Computed values

Calculations on a Ga atom (bonded to 5 O at 1.88 to 2.02 Å) in In-Ga-Zn oxide (amorphous, 2:2:1 metal atomic ratio) (sample 5, generated by quenching, no defect introduced) with DFT (r2SCAN) (remark: such values missed their lab check; a learned potential made the glass) yield a ⁷¹Ga quadrupole coupling C_Q (eQV_zz/h) of -10.8 MHz and an EFG tensor asymmetry of 0.60.
Calculations on an In atom (with a share of the trapped electrons; neighbours O at 2.18, 2.19, 2.20 and 2.22 Å; nearest metal In at 2.85 Å; 2.13 Å from the defect) at an O vacancy holding one H (charge -1; as H on metal; the missing O was bonded to 2 In and 1 Ga; nearest metals In at 1.9 Å, Ga at 1.9 Å, In at 2.1 Å, Zn at 3.9 Å and Zn at 3.9 Å) in low-density amorphous InGaZnO4 (5.53 g/cm³) with DFT (r2SCAN) (remark: not checked against measurements; a learned potential made the glass; metals trap two of the electrons, and in HSE06 such forms are almost never as stable as charge +1; without the cell's charged background, about 0.2 eV higher per unit of positive charge; with the core hole its sign may differ) yield an initial-state indium 1s core-electron binding energy minus its mean value in the film without defects of 0.08 eV and an In 1s binding energy shift without final-state effects, relative to the same atom in the absence of the defect of 0.13 eV.
With PBE0-D3(BJ)/SMD//B3LYP-D4, we obtain for Si-O bond breaking (silylated oxide or low-k film cluster: Si(CH3)3-OSi(OH)3, etching species: OH⁻, solvent: water) (extra explicit waters: 3, etchant: 1 M, mechanism: associative) (remark: this method missed its lab check) a free energy of the pre-reaction complex with respect to the isolated reactants at 25 °C of -12.5 kJ mol⁻¹, an activation free energy from the separated reactants to the first transition state (Si–O bond formation) at 25 °C of 78.4 kJ mol⁻¹, a Gibbs free energy change for forming the intermediate adduct from the separated reactants at 25 °C of 70.6 kJ mol⁻¹, a free energy of the second transition state (Si–O bond breaking) relative to the isolated reactants at 25 °C of 78.3 kJ mol⁻¹ and a ΔG(separated reactants → product complex) at 25 °C of 1.1 kJ mol⁻¹.
With DD-r2SCAN, we obtain for S on the O site (S_O) in bixbyite In2O3 (Ia-3) (net spin moment: 0 μB for charge +6, 1 μB for charge +5) (remark: it has rearranged away from the named sites; the same atoms are lower as another defect; one charge is never the lowest (negative U); an unsure charge correction) a trap level E_t − E_v (6+/5+) of 1.91 eV and a trap depth E_c − E_t (6+/5+) of 1.61 eV.
With LAK, we obtain for Si on Hf's site in a stack of monoclinic HfO2(010) between TiN(001) electrodes with 7.5 more O per nm² (3.4 Å from the electrode's outer plane at interface 1, in the monoclinic HfO2, at a site bonded to 7 O, 9.4×10¹³ per cm²) (remark: one site in one model; the defect moves or rebonds away from this site) an electrons donated by the defect to the electrode (Bader) of 0.01 and a Bader effective charge of the Si atom (negative = electrons gained) of 3.34 e.
With ωB97M-V//ωB97X-D3(BJ), we obtain for gas-phase CH3OH activation by W(CO)5 through oxidative addition to yield WH(CH3O)(CO)5 (remark: this method missed its lab check on activation energies) an enthalpy barrier at 298 K with respect to the free reactants on the singlet potential energy surface of 66.5 kJ mol⁻¹.
With dielectric-dependent r2SCAN hybrid on r2SCAN geometries, we obtain for interstitial chlorine atom at a 90° Shockley partial dislocation in Si (Fd-3m) (Burgers vector 1/6⟨112⟩, line along ⟨110⟩, glide plane (111), core structure: glide set, with the double-period reconstruction, one defect per 15.4 Å of line) (remark: the same calculation in r2SCAN missed its lab check) a binding energy to the dislocation in charge state +1 (positive = attractive) of 1.81 eV.
With r2SCAN + T-matrix and Boltzmann transport, we obtain for Au on Mg's site in MgO (Fm-3m) (charge +1, 2 unpaired electrons, no free-carrier scattering) (remark: this method missed its lab check on dopants that give free carriers; the defect's scattering is probably a little low; leaves out scattering by the defect's spin or reorientation) a concentration of defects at which the phonon thermal conductivity at 300 K falls by 10% of 1.7e+19 per cm³ and a concentration of defects at which the phonon thermal conductivity at 300 K falls by 50% of 2.8e+20 per cm³.
Calculations on vacancy-mediated migration of Ta in W2N (I41/amd) (substituting for W, as a complex with a vacant W site) with RPBE on r2SCAN geometries (remark: not checked against measurements; may be off by 1 eV or more, as the host rearranges round the W vacancy; the host's order may not be its lowest) yield a solute–vacancy binding enthalpy at 0 K (positive when the pair is bound) of 0.86 eV.
With DFT (r2SCAN), we obtain for an In atom (with a share of the trapped electrons; neighbours O at 2.14, 2.17, 2.19 and 2.36 Å; nearest metal Zn at 2.94 Å; 1.86 Å from the defect) at an O vacancy (charge 0; the missing O was bonded to 1 In and 3 Zn; nearest metals Zn at 1.6 Å, Zn at 1.8 Å, In at 1.9 Å, Zn at 3.1 Å and Zn at 3.2 Å) in a-In-Zn-O (cation ratio In:Zn = 1:3) (remark: such values missed their lab check, which had only other elements; a learned potential made the glass; it may ionize in a larger cell) a C_Q (e²qQ/h) of ¹¹⁵In of -196 MHz and an EFG tensor asymmetry of 0.23.
With PBE0-D3(BJ), we obtain for gaseous GaCl a dipole moment μ of 2.53 D, a highest occupied molecular orbital (HOMO) energy of -7.59 eV, a theoretical frontier orbital energy gap of 5.90 eV, a ZPE of 2.1 kJ mol⁻¹, a molar entropy under standard conditions of pressure, 298 K of 240 J/(mol K) and a harmonic wavenumber of the most intense infrared absorption of 355 1/cm.
Calculations on gaseous Al(C2H5)2F with PBE0-D3(BJ) yield an Al-L bond length (L = C donor atom, central Al) of 1.951 angstrom, an Al-L bond length (L = F donor atom, central Al) of 1.661 angstrom, a q_IAO(Al) of the central atom of 1.34 e and a Q_Bader(Al), central atom of 2.35 e.